Compound; Space group; Functional; Remark; Formation energy from the elements [eV/atom]
RbZn4P2Bi; R-3m; PBEsol; -; -0.2
Sr2PdGe; Amm2; SCAN+rVV10; doubtful: it includes the strain energy of another functional's geometry; -0.7
K2Ag4BiAs; Pmm2; r²SCAN; -; -0.2
SrTiN2; I-42d; WC; doubtful: it includes the strain energy of another functional's geometry; -1.4
Hf3NbC2Si2; P3m1; r²SCAN; -; -0.8
InAsS4; I-4; LDA; -; -0.3
YScSb2O8; I-4m2; r²SCAN; -; -2.4
ordered LaIn0.5Al0.5; P4/mmm; PBEsol; -; -0.4
Hf2NbRh6Zn3; Immm; PET-OMat-S (machine-learned potential); -; -0.7
Na3LiBe2S4; Cm; optB88-vdW; doubtful: it includes the strain energy of another functional's geometry; -1.3
HfTi2Rh2NiAl3; Amm2; PBEsol; -; -0.7
AcScSeO6; P312; r2SCAN+D3(BJ); -; -2.5
Nb2HfC3; Immm; SOGGA; -; -0.8
TaW2VP4; P-6m2; mBEEF; -; -0.6
BaCaBiSbO6; R3; HSE06; -; -2.1
MnSc2S2Se2; P1; PBEsol; -; -1.2